First-principles data

* CaYB2O6 (space group R-3, #148): SevenNet-0 (machine-learned potential) formation energy -2.81 eV/atom
* Ag2HgSiS2Te2 (space group Aem2, #39): r2SCAN onset of strong absorption (10 per μm) 1.975 eV, reflectance at 589 nm 32.53 %, refractive index at 589 nm 3.510, extinction coefficient at 589 nm 0.684, refractive index at 193 nm 1.820, extinction coefficient at 193 nm 1.717
* Ta4Ru2NiAl9 (space group P4mm, #99), biaxially strained by -1.5% in the (001) plane: SevenNet-l3i5 (machine-learned potential) energy relative to the unstrained cell 3.377 meV/atom, mean in-plane stress, positive in tension -2.420 GPa
* Zr6AgAu (space group Pm-3, #200): MS2 density of states within about 0.2 eV of the Fermi level 1.147 states/eV per atom
* Ru3IrNiAl5 (space group P4mm, #99): SevenNet-l3i5 (machine-learned potential) volume 13.4 Å³/atom
* BaYPt4 (space group F-43m, #216): r2SCAN lowest optical phonon at the zone centre (negative if imaginary) 64.19 cm⁻¹
* A15 Mo3Si (space group Pm-3n, #223), +3% biaxial strain in (001), no Poisson relaxation: PBEsol (remark: doubtful) density of states within about 0.2 eV of the Fermi level 0.532 states/eV per atom
* Al3PO7 (space group R3m): rSCAN calculated band gap 6.33 eV